DFT results

At the r²SCAN+U level, trigonal Cl₉Mg₂PuRb₃ (P-3m1) shows a field gradient Vzz (Mg) of 0.064 ×10²¹ V/m², a field gradient's asymmetry (Mg) of 0.16, a quadrupole coupling size (Mg) of 0.308 MHz and a highest NQR line (Mg) of 0.092 MHz.